cubic Ti₅SiN₈ (F4̄3m, No. 216), +1% biaxial strain parallel to (001) / PBEsol / calculated direct gap E_g,dir 0.307 eV
YScGaN3 (Imm2) / PBE / calculated direct gap E_g,dir 1.654 eV